DFT results

Pb4SnSe5 [R-3m, No. 166] by DFT (PBEsol) → cell volume per atom 28.0 Å3/atom
HfZrMoCo [P4mm] by SCAN → density of states within about 0.2 eV of the Fermi energy 0.864 states/eV per atom, Fermi-surface average of v_F 3.854 10⁵ m/s, spin polarisation in the vicinity of the Fermi level -0.14 %, highest spin magnetic moment among all atomic sites 1.324 μ_B
TiTaMo2 [F-43m, No. 216] by r2SCAN meta-GGA → mass per unit volume 10.74 g/cm^3, average nearest-neighbour interatomic distance 2.764 angstrom, cell length a 6.384 angstrom, average distance from the Mo site to its 8 nearest neighbors 2.764 angstrom
Hf2Pt2ZnHg [C2/m, No. 12], -0.8% equibiaxial strain in (001) by r2SCAN meta-GGA → cell length a 8.857 angstrom, b 4.379 angstrom, lattice constant c 5.506 angstrom, mass per unit volume 15.81 g/cm^3, average nearest-neighbour interatomic distance 2.706 angstrom, min. Zn–1NN distance 2.683 angstrom